Crystal & Symmetry & System & Functional & Remark & Result \\
\hline
InAlPAs & Cm & (010) surface, 6.1 Å film & DFT-HSE06 & - & electron affinity 4.59 eV \\
Ga3 Ni1 Si2 Y3 & P31m, #157 & neutral Y monovacancy (V$_\text{Y}$), simulation box of 27 atoms & r²SCAN+rVV10 & - & density of states within about 0.4 eV of the Fermi level 0.377 states/eV per atom \\
Ag1 Au1 Sr1(110) & Pnma, #62 & 7.9 Å thick layer & DFT-HSE06 & doubtful: it includes the strain energy of another functional's geometry & surface energy 0.74 J/m2 \\
Ge1 O1 Sr3 & Imma, #74 & neutral native O interstitial (O$_\text{i}$), pure-element reservoirs, 30-atom supercell & DFT-HSE06 & doubtful: it includes the strain energy of another functional's geometry & formation energy -3.62 eV \\
Ti5Hf2C2N5 & P-1 & neutral N vacancy (next to 3 Hf and 3 Ti), 28-atom cell, from the pure elements & r²SCAN-L & doubtful: it includes the strain energy of another functional's geometry & formation energy 3.33 eV \\
Ge1 La6 Te5(010) & C2/m, #12 & 13.5 Å thick layer & MACE-MPA-0 (machine-learned potential) & - & surface energy 0.57 J/m2 \\
Ge5 Mo3 Si1 & C2, #5 & - & DFT-r2SCAN & - & formation energy -0.10 eV/atom \\
In3 Ni1 & P4$_{2}$/mnm, #136 & - & DFT-HSE06 & doubtful: it includes the strain energy of another functional's geometry & formation energy -0.12 eV/atom \\
Co3 Cu1 Ta1 Ti1 & R3m, #160 & - & HSE12 & - & density of states within about 0.4 eV of the Fermi level 0.492 states/eV per atom \\
Mn8 Nb3 Si1 & P3m1, #156 & neutral Nb monovacancy (V$_\text{Nb}$) (next to 12 Mn and 4 Nb), pure-element reservoirs, 36-atom supercell & DFT-PBEsol & - & formation energy 3.57 eV \\
As3 Y5 & P6$_{3}$/mcm, #193 & Sc atom occupying an Y lattice site (Sc$_\text{Y}$) (15-fold site), on 1 of 20 sublattice sites & DFT-r2SCAN & - & lattice constant a 8.479 Å; lattice constant c 6.110 Å; mean distance from the doped site to its 15 nearest neighbours 3.432 Å; change in volume per atom -0.838 % \\
CoCu2Al & C2/m & - & PET-OMat-S (machine-learned potential) & - & shear modulus (Hill average) 52.12 GPa; Young's modulus (Hill average) 139.9 GPa; Poisson's ratio (Hill average) 0.343; longitudinal speed of sound in a polycrystal 5.426 km/s; transverse speed of sound in a polycrystal 2.655 km/s; elastic Debye temperature 388.3 K \\